Simulation summary

PET-OMat-S (machine-learned potential) run on L11 NiCu [R-3m] finished: atomic volume = 11.2 Å³/atom
DFT (PBEsol) run on MnTaO4 (manganese tantalum oxide) [C2/m] finished: maximum site-projected spin moment = 3.620 μB